| Crystal | Space group | System | Functional | Result |
|---|---|---|---|---|
| KTlO2 | R-3m | evaluated at temperature T = 300 K | r²SCAN | lattice thermal conductivity along the a axis within a single 100 nm grain 4.4 W/m·K; b-axis κ_ph within one 100 nm crystallite 4.4 W/m·K; κ_L ∥ c (within one 100 nm grain) 2.0 W/m·K |
| ordered MgSe0.5S0.5 | P3m1 | - | r²SCAN | elastic modulus c11 82.0 GPa; elastic modulus c12 44.7 GPa; elastic modulus c13 38.1 GPa; elastic modulus c33 82.1 GPa; elastic modulus c44 17.5 GPa; elastic modulus c14 -0.8 GPa |